formula, case, functional, remark, result
a-SiO₂ with a surface OH coverage of 4.1 per nm², "reaction O-H* + Ru(PhEt)(Et-chd) → O-Ru(PhEt)(Et-chd·H)* (Ru(PhEt)(Et-chd) = (1-ethyl-1,4-cyclohexadiene)(ethylbenzene)ruthenium) at a full inhibitor layer of butylphosphonic acid (bound by BuPO3H2 + OH* → PC4H10O3* + H2O; 3.4 per nm²), supercell area of 1.45 nm²", optB88-vdW//r2SCAN+rVV10, "not checked against measurements; a structure isn't fully relaxed; from a constrained structure, not a true saddle; one patch of a glass that a learned potential made; the slab has a lower form", "transition-state energy (relative to the separated reactants) 5.18 eV; activation barrier (from the adsorbed state) 6.42 eV; shift of the transition-state energy by the inhibitor (inhibited less uninhibited surface, each at its best site) 6.35 eV"
bare Ru(0001) surface, "reaction Ru(dmbd)(CO)3 → C9H9O3Ru* + H* (by C-H scission; Ru(dmbd)(CO)3 = tricarbonyl(2,3-dimethylbutadiene)ruthenium) at a full inhibitor layer of acetic acid (bound by AcOH → C2H3O2* + ½ H2; 7.6 per nm²), less one molecule per cell,, supercell area of 1.57 nm²", rev-vdW-DF2//r2SCAN+rVV10, not checked against measurements, "transition-state energy (relative to the separated reactants) 1.82 eV; activation barrier (from the adsorbed state) 2.19 eV; shift of the transition-state energy by the inhibitor (inhibited less uninhibited surface, each at its best site) 5.00 eV"
bare W(110) surface, "reaction Ta(NtBu)(NMe2)3 → Ta(NtBu)(NMe2)2* + NMe2* (Ta(NtBu)(NMe2)3 = (tert-butylimido)tris(dimethylamido)tantalum) at a full inhibitor layer of (dimethylamino)trimethylsilane (bound by SiMe3(NMe2) → SiC5H14N* + ½ H2; 2.0 per nm²), supercell area of 1.48 nm²", rev-vdW-DF2//r2SCAN+rVV10, "not checked against measurements; the inhibitors move aside, over an unknown barrier", "transition-state energy (relative to the separated reactants) 2.12 eV; activation barrier (from the adsorbed state) 2.75 eV; shift of the transition-state energy by the inhibitor (inhibited less uninhibited surface, each at its best site) 5.83 eV; reaction energy (from the separated reactants to the adsorbed products) 1.68 eV"
amorphous Si3N4 with 4.3 NH2 and 4.3 NH per nm², "reaction [C5H9O2]* + Ru(EtCp)2 → EtCp* + [C5H9O2]Ru(EtCp) (Ru(EtCp)2 = bis(ethylcyclopentadienyl)ruthenium) at a full inhibitor layer of pivalic acid (bound by tBuCOOH + NH2* → C5H9O2* + NH3; 3.4 per nm²), less one molecule per cell,, 1.16 nm² cell", r2SCAN+rVV10, "not checked against measurements; from a constrained structure, not a true saddle; its edge-sharing tetrahedra may be unusually reactive; one patch of a glass that a learned potential made; the slab has a lower form", transition-state energy (relative to the separated reactants) 5.54 eV; activation barrier (from the adsorbed state) 6.38 eV